crystal	case	functional	remark	energy of the molecule beside the bond before it reacts (relative to the free gas and the empty glass) [eV]
porous OSG (SiCOH) network of composition Si27C18O45H54 with three Si atoms for every two methyl groups	reaction Si-CH3 + H2O → Si-OH + CH4 of one molecule with one Si-CH3 bond, for one representative 1.84 Å Si–C bond, attacked Si coordinated by 3 O and 1 C, leaving C by 3 H and 1 Si, at 111°, 111° and 111° to the breaking bond	r2SCAN+rVV10	not checked against measurements; the glass is a bond-switching model	-0.46
amorphous hydrogenated silicon carbonitride (a-SiCN:H) containing 39 at.% hydrogen (Si36N22C28H54 model)	reaction Si-N + HBr → Si-Br + H-N of one molecule with one Si-N bond, at one 1.77 Å bond picked for a low transition state, with the attacked Si bonded to 1 H, 1 N and 2 C, and the leaving N to 1 H and 2 Si at angles of 114° and 121° to the bond	r2SCAN on r2SCAN+rVV10 geometries	not checked against measurements; the glass is a bond-switching model	-0.17
MgSiO3 (amorphous)	reaction Si-O + NH3 → Si-NH2 + H-O of one molecule with one Si-O bond, at a single typical bond 1.61 Å long, where the attacked silicon has 4 Si–O bonds and the leaving oxygen has 1 O–Si and 3 O–Mg bonds, the reacting one at 82°, 99° and 113° to the others	r2SCAN on r2SCAN+rVV10 geometries	not checked against measurements; a learned potential made the glass; other bonds change too; the search is unsure in glasses with a metal	1.09
Hf2Si2O5N2 (amorphous)	reaction Hf-O + H2O → Hf-OH + H-O of one molecule with one Hf-O bond, at one representative 2.11 Å Hf–O bond, attacked Hf coordinated by 4 O and 2 N, leaving O by 1 Si and 2 Hf at 97° and 100° to that bond	PBE0-D3(BJ) on r2SCAN+rVV10 geometries	not checked against measurements; a learned potential made the glass; other bonds change too; the search is unsure in glasses with a metal	-0.63
densified glassy SiO2	reaction Si-O + H2O → Si-OH + H-O of one molecule with one Si-O bond, for one 1.64 Å Si–O bond selected for low product energy, attacked Si coordinated by 4 O, leaving O by 2 Si, Si–O–Si angle 123°	rev-vdW-DF2 on r2SCAN+rVV10 geometries	not checked against measurements; the glass is a bond-switching model	0.06
amorphous Si4O5N2	reaction Si-N + H2O → Si-OH + H-N of one molecule with one Si-N bond, at one 1.75 Å bond picked for a low transition state, with the attacked Si bonded to 2 O and 2 N, and the leaving N to 3 Si at angles of 115° and 129° to the bond	PBE0-D3(BJ) on r2SCAN+rVV10 geometries	not checked against measurements; a learned potential made the glass	-0.57
organosilicate glass (SiCOH) with one methyl group to three Si (modelled as Si30C10O55H30)	reaction Si-CH3 + NH3 → Si-NH2 + CH4 of one molecule with one Si-CH3 bond, at one 1.83 Å bond picked for a low transition state, with the attacked Si bonded to 3 O and 1 C, and the leaving C to 3 H and 1 Si at angles of 110°, 111° and 112° to the bond	rev-vdW-DF2 on r2SCAN+rVV10 geometries	not checked against measurements; the glass is a bond-switching model	0.16
hydrogenated amorphous silicon carbide (SiC:H) with 42% H (modelled as Si40C44H60)	reaction Si-CH3 + HCl → Si-Cl + CH4 of one molecule with one Si-CH3 bond, at one 1.89 Å bond picked as typical, with the attacked Si bonded to 4 C, and the leaving C to 3 H and 1 Si at angles of 111°, 111° and 112° to the bond	PBE0-D3(BJ) on r2SCAN+rVV10 geometries	not checked against measurements; the glass is a bond-switching model	0.59
amorphous SiBCN with 8 at.% H (Si28B24N54C8H10 model)	reaction B-C + H2 → B-H + H-C of one molecule with one B-C bond, one representative reaction site, r(B–C) = 1.57 Å, first shell of attacked B: 2 N + 1 C, of leaving C: 2 B + 2 Si, at 108°, 113° and 114° from the C–B bond	PBE0-D3(BJ) on r2SCAN+rVV10 geometries	not checked against measurements; the glass is a bond-switching model; this glass's gap and easiest reactions may be those of defects	0.28
organosilicate glass (SiCOH) with 25% of its bridges as Si-CH2-Si (Si32C16O48H32 model)	reaction Si-O + H2O → Si-OH + H-O of one molecule with one Si-O bond, one representative site, d(Si–O) = 1.63 Å, ∠Si–O–Si = 145°, attacked Si bound to 2 O + 2 C, leaving O to 2 Si	r2SCAN on r2SCAN+rVV10 geometries	not checked against measurements; the glass is a bond-switching model	-0.39
amorphous SiOₓ with x = 1.75 (modelled as Si40O70)	reaction Si-Si + HF → Si-F + H-Si of one molecule with one Si-Si bond, at one 2.32 Å bond picked as typical, with the attacked Si bonded to 3 O and 1 Si, and the leaving Si to 2 O and 2 Si at angles of 106°, 106° and 117° to the bond	r2SCAN on r2SCAN+rVV10 geometries	not checked against measurements; the glass is a bond-switching model	0.08
methylated silica glass (SiCOH) with equal numbers of methyl groups and Si atoms (simulation cell Si22C22O33H66)	reaction Si-O + HBr → Si-Br + H-O of one molecule with one Si-O bond, one representative site, d(Si–O) = 1.63 Å, ∠Si–O–Si = 133°, attacked Si bound to 3 O + 1 C, leaving O to 2 Si	PBE0-D3(BJ) on r2SCAN+rVV10 geometries	not checked against measurements; the glass is a bond-switching model	0.04
amorphous SiOCN with 11 at.% H (Si40O40N18C10H14 model)	reaction Si-C + H2O → Si-OH + H-C of one molecule with one Si-C bond, for one 1.88 Å bond taken as typical, with C (coordinated to 2 H and 2 Si, at 106°, 106° and 129° to the bond) displaced from the attacked Si (coordinated to 2 O, 1 N and 1 C)	PBE0-D3(BJ) on r2SCAN+rVV10 geometries	not checked against measurements; the glass is a bond-switching model	-0.34
MgAl2O4 (amorphous)	reaction Al-O + H2O → Al-OH + H-O of one molecule with one Al-O bond, one scissile bond of 1.83 Å selected for a low-lying transition state, with 4 O around the target Al and 3 Al around the leaving O, whose other bonds are at 112° and 131° to it	r2SCAN on r2SCAN+rVV10 geometries	not checked against measurements; a learned potential made the glass; other bonds change too; the search is unsure in glasses with a metal; includes a lasting rearrangement of the glass	0.06
a-SiO_x with x = 1.5 (simulation cell: Si44O66)	reaction Si-Si + NH3 → Si-NH2 + H-Si of one molecule with one Si-Si bond, at a 2.29 Å bond chosen as representative, where the Si under attack is bound to 2 O and 2 Si and the departing Si to 1 O and 3 Si, the latter's back bonds at 101°, 104° and 110° to the bond	PBE0-D3(BJ) on r2SCAN+rVV10 geometries	not checked against measurements; the glass is a bond-switching model	-0.60
Si2N2O (amorphous)	reaction Si-O + H2 → Si-H + H-O of one molecule with one Si-O bond, one representative site, d(Si–O) = 1.65 Å, ∠Si–O–Si = 115°, attacked Si bound to 1 O + 3 N, leaving O to 2 Si	r2SCAN+rVV10	not checked against measurements; a learned potential made the glass	0.50